Computed values

Crystal, Space group, Functional, Bulk elastic modulus [GPa]
CdMg₂S₂O, Cm, DFT (PBEsol), 68
CaAg₅In, I-4m2, PET-OMAD-S (machine-learned potential), 79
BaMg2SeS2, Immm, PET-OMat-S+D3(BJ) (machine-learned potential), 54
LaBiScAlO₆, R3, DFT (PBEsol), 158
Sr₂PtCo₃, R-3m, DFT (PBEsol), 94
SrCaMgP₂, Cmc2₁, PET-MAD-S 1.6 (machine-learned potential), 46
ScZn₂, P-62m, DFT (PBEsol), 89
Ti₄O, Pm-3m, DFT (PBEsol), 163
PdPtSi₂, Pmn2₁, DFT (PBEsol), 184
Ga3AlPSb3, R3m, DFT (PBEsol), 57
MnSn₄, Im-3m, MACE-MPA-0 (machine-learned potential), 44
Ga₂AlPAs₂, P3m1, DFT (PBEsol), 75
Y2SbO2, I4/mmm, HSE06 hybrid DFT, 79
CaYIr₂Ga, Imm2, HISS, 117
Cs3TlIn2O6, C2/m, MACE-MPA-0+D3(BJ) (machine-learned potential), 81
BeZn2S2Se, I-4m2, SOGGA, 81
K₂AuCoO₄, Pm, DFT (PBEsol), 36
LiAg4Cl5, I4/m, DFT (PBEsol), 51
NbCo₄Ag, F-43m, PET-OMat-S (machine-learned potential), 170
CaPdO₃, Cmcm, SevenNet-0+D3(BJ) (machine-learned potential), 148
Ra₂SrS₃, Immm, PET-MAD-S 1.6 (machine-learned potential), 45
In₂AlNAs₂, P3m1, HSE06 hybrid DFT, 78
BaCaZnAs₂, Cmc2₁, PET-OMat-S (machine-learned potential), 41
YAuAgIn, F-43m, PET-OMat-S (machine-learned potential), 81
Rh₂In₃, P-3m1, MACE-MPA-0 (machine-learned potential), 97
rock-salt YAs, Fm-3m, PET-OMAD-S (machine-learned potential), 87
CdHg₄S₃Te₂, Cm, SevenNet-l3i5 (machine-learned potential), 41
Rb₂Ra₂S₃, C2/m, PET-MAD-S 1.6 (machine-learned potential), 23
Co₂Al₂Si, P-3m1, HISS, 192
MgHgTe₂, P-4m2, PET-OMAD-S (machine-learned potential), 37
Nb₂Ti₂CN₃, Pm, DFT (PBEsol), 290
GaMg₂Ge, R3m, PET-OMat-S (machine-learned potential), 42